Computed values

Task: estimate the HSE06 result for Cs4PbGe3Sb4 [Cm].
Answer: mean distance from Ge to its 3 nearest neighbours 2.783 Å and mean distance from Pb to its 3 nearest neighbours 2.955 Å

Task: estimate the r2SCAN result for Y4Os2Ni2SiGe7 [Cm].
Answer: mean distance from Ge to its 3 nearest neighbours 2.436 Å and mean distance from Si to its 3 nearest neighbours 2.369 Å

Q: What does rev-vdW-DF2 give for SnGe3Te4 [Cmc21]?
A: The mean distance from Ge to its 3 nearest neighbours is 2.811 Å.

Task: estimate the r2SCAN result for Cu$_{4}$Y$_{3}$Si$_{3}$Ge [Imm2].
Answer: mean distance from Ge to its 3 nearest neighbours 2.501 Å